## Ti-doped Σ5 (310)[001] symmetric tilt grain boundary of bcc Mo, 0.78 nm² per solute atom
RPBE results
remark: the same calculation in r2SCAN missed its lab check
segregation energy from a substitutional site in bulk Mo (negative if bound) (most stable site): 0.12 eV